In6Pd6Ca in Immm; r²SCAN; unscreened plasma frequency 4.47 eV; √⟨v_F²⟩ 4.97 ×10⁵ m/s; ρ·λ 14.3 ×10⁻¹⁶ Ω m²; minimum plasma energy ħω_p 3.47 eV; Drude plasma energy (maximum over directions) 5.85 eV; resistivity–mean free path product along the best axis 9.62 ×10⁻¹⁶ Ω m²